Within PET-OMAD-S+D3(BJ) (machine-learned potential), wurtzite BP (P63mc) (+1.6% uniaxial strain along [0001]) is found to have an E_strained − E_unstrained of 3.842 meV/atom and a uniaxial stress (tension positive) of 6.556 GPa.
Within PET-OMAD-S (machine-learned potential), Y₃GaSe₂ (Immm, orthorhombic) (+2% isotropic strain within the (001) plane) is found to have an E_strained − E_unstrained of 6.492 meV/atom and a mean in-plane stress (negative in compression) of 2.185 GPa.
Within r2SCAN, Al5PSb4 (I-4) (+1.2% biaxial strain in the (001) plane) is found to have an E_strained − E_unstrained of 2.334 meV/atom and a mean in-plane stress (negative in compression) of 1.120 GPa.
HfZrGe2O8 (I-4m2) (+1.6% biaxial strain in the (100) plane) was studied in PBEsol, where its E_strained − E_unstrained equals 8.528 meV/atom and its mean in-plane stress (negative in compression) equals 7.096 GPa.